Computed values

[rev-vdW-DF2] H diffusion into the Si-terminated IrSi(011) surface, axes b < a < c, the most weakly bound atom of an adsorbed layer of 10.2 H atoms/nm² (8 per cell), with the others left on the surface, from its most stable site up to 2.15 Å deep to that 2.15 to 4.3 Å deep (remark: not checked against measurements; a whole plane shifted sideways, so it may depend on the slab's size): overall barrier height excluding zero-point energy = 0.47 eV, ZPE correction to Ea = 0.03 eV, preexponential factor A at 300 °C = 8.1e+12 s⁻¹